La2Ag2O2TeSe (space group P4mm), holes
functional: HSE06 + spin-orbit coupling
Seebeck coefficient at 900 K (doping 1e+18 per cm³): 636 μV/K
Seebeck coefficient at 900 K (doping 1e+19 per cm³): 440 μV/K
Seebeck coefficient at 900 K (doping 1e+20 per cm³): 257 μV/K
Seebeck coefficient at 900 K (doping 1e+21 per cm³): 126 μV/K

BaAl2GeS6 (space group P1), holes
functional: HSE06 + spin-orbit coupling
Seebeck coefficient at 900 K (doping 1e+18 per cm³): 786 μV/K
Seebeck coefficient at 900 K (doping 1e+19 per cm³): 588 μV/K
Seebeck coefficient at 900 K (doping 1e+20 per cm³): 390 μV/K
Seebeck coefficient at 900 K (doping 1e+21 per cm³): 193 μV/K

AuAsSe (space group Pca2_1, no. 29), holes
functional: r2SCAN + spin-orbit coupling
remark: The undoped crystal's own electrons and holes change the coefficient by 10 μV/K or more up to 10¹⁹ per cm³ at 600 K and up to 10¹⁹ at 900 K, and the second set's often at heavier doping and lower temperature too. Those values, of which some even have their sign reversed, hang on the gap, and on giving electrons and holes the same relaxation time. r2SCAN usually makes a gap too narrow. HSE06 gives these bands a gap of 0.71 eV
Seebeck coefficient at 900 K (doping 1e+18 per cm³): -8 μV/K
Seebeck coefficient at 900 K (doping 1e+19 per cm³): 181 μV/K
Seebeck coefficient at 900 K (doping 1e+20 per cm³): 282 μV/K
Seebeck coefficient at 900 K (doping 1e+21 per cm³): 110 μV/K

α-calcium pentafluoroaluminate, electrons
functional: HSE06 + spin-orbit coupling
Seebeck coefficient at 900 K (doping 1e+18 per cm³): -564 μV/K
Seebeck coefficient at 900 K (doping 1e+19 per cm³): -367 μV/K
Seebeck coefficient at 900 K (doping 1e+20 per cm³): -180 μV/K

YMgIn (space group P-62m), electrons
functional: HSE06 + spin-orbit coupling
Seebeck coefficient at 900 K (doping 1e+18 per cm³): -23 μV/K
Seebeck coefficient at 900 K (doping 1e+19 per cm³): -24 μV/K
Seebeck coefficient at 900 K (doping 1e+20 per cm³): -26 μV/K
Seebeck coefficient at 900 K (doping 1e+21 per cm³): -41 μV/K

Li6O(PO4)Br (space group F-43m, no. 216), electrons
functional: HSE06 + spin-orbit coupling
Seebeck coefficient at 900 K (doping 1e+18 per cm³): -558 μV/K
Seebeck coefficient at 900 K (doping 1e+19 per cm³): -361 μV/K
Seebeck coefficient at 900 K (doping 1e+20 per cm³): -176 μV/K

Hf2Ni2AlSb (space group I-42d, no. 122), electrons
functional: HSE06 + spin-orbit coupling
Seebeck coefficient at 900 K (doping 1e+18 per cm³): -258 μV/K
Seebeck coefficient at 900 K (doping 1e+19 per cm³): -364 μV/K
Seebeck coefficient at 900 K (doping 1e+20 per cm³): -270 μV/K
Seebeck coefficient at 900 K (doping 1e+21 per cm³): -106 μV/K

double perovskite Sr2CdTeO6, holes
functional: r2SCAN + spin-orbit coupling
Seebeck coefficient at 900 K (doping 1e+18 per cm³): 851 μV/K
Seebeck coefficient at 900 K (doping 1e+19 per cm³): 653 μV/K
Seebeck coefficient at 900 K (doping 1e+20 per cm³): 455 μV/K
Seebeck coefficient at 900 K (doping 1e+21 per cm³): 258 μV/K

red copper oxide (Cu2O) (space group Fd-3m, no. 227), holes
functional: r2SCAN + spin-orbit coupling
remark: The undoped crystal's own electrons and holes change the coefficient by 10 μV/K or more up to 10¹⁸ per cm³ at 900 K, and the second set's often at heavier doping and lower temperature too. Those values hang on the gap, and on giving electrons and holes the same relaxation time. r2SCAN usually makes a gap too narrow. HSE06 gives these bands a gap of 2.55 eV
Seebeck coefficient at 900 K (doping 1e+18 per cm³): 735 μV/K
Seebeck coefficient at 900 K (doping 1e+19 per cm³): 576 μV/K
Seebeck coefficient at 900 K (doping 1e+20 per cm³): 381 μV/K
Seebeck coefficient at 900 K (doping 1e+21 per cm³): 203 μV/K

Ba3SrTa2O9 (space group P6_3/m, no. 176), holes
functional: r2SCAN + spin-orbit coupling
remark: The holes are so heavy that they may hop rather than move in bands, which the calculation assumes
Seebeck coefficient at 900 K (doping 1e+18 per cm³): 858 μV/K
Seebeck coefficient at 900 K (doping 1e+19 per cm³): 660 μV/K
Seebeck coefficient at 900 K (doping 1e+20 per cm³): 461 μV/K
Seebeck coefficient at 900 K (doping 1e+21 per cm³): 261 μV/K

HfCuGe (space group I4/mmm, no. 139), holes
functional: r2SCAN + spin-orbit coupling
remark: The undoped crystal's own electrons and holes change the coefficient by 10 μV/K or more up to 10²¹ per cm³ at 300 K, up to 10²¹ at 600 K and up to 10²¹ at 900 K, and the second set's often at heavier doping and lower temperature too. Those values hang on the overlap, and on giving electrons and holes the same relaxation time. HSE06 gives these bands no gap
Seebeck coefficient at 900 K (doping 1e+18 per cm³): 1 μV/K
Seebeck coefficient at 900 K (doping 1e+19 per cm³): 1 μV/K
Seebeck coefficient at 900 K (doping 1e+20 per cm³): 1 μV/K
Seebeck coefficient at 900 K (doping 1e+21 per cm³): 2 μV/K

Ca3Al2N4 (space group C2/c, no. 15), holes
functional: r2SCAN + spin-orbit coupling
Seebeck coefficient at 900 K (doping 1e+18 per cm³): 745 μV/K
Seebeck coefficient at 900 K (doping 1e+19 per cm³): 547 μV/K
Seebeck coefficient at 900 K (doping 1e+20 per cm³): 351 μV/K
Seebeck coefficient at 900 K (doping 1e+21 per cm³): 173 μV/K